monoclinic HfO$_2$ in P2$_1$/c, #14, substitutional zirconium impurity at the hafnium site, spin state with total moment 0 μB for defect charge 0 and 1 μB for defect charge -1 | DFT-r2SCAN (remark: one charge would lose its carrier to a band; such energies were too low in their lab check) | vertical optical ionization energy, electron to the conduction band, initial charge state -1 0.46 eV